{"compound": "TMS-capped α-cristobalite SiO2(101) (2.4 OTMS/nm², 2.4 OH/nm²)", "system": "etch step (*O)Si(CH3)3 + HF(g) + HF(g) → (*O)SiF(CH3)2 + CH4(g) + HF(g) (HF replacing CH3, with a second HF as the proton's relay), surface area of 1.63 nm² per cell", "method": "rev-vdW-DF2//r2SCAN+rVV10", "remark": "not checked against measurements", "total co-adsorption energy of the two molecules in the initial state, negative for binding [eV]": -1.34, "energy of reaction between the separated reactants and the separated products [eV]": -1.69, "best-site net reaction energy including product desorption, relative to the separated reactants [eV]": -1.96, "reaction energy with products still adsorbed, relative to the separated reactants [eV]": -2.12}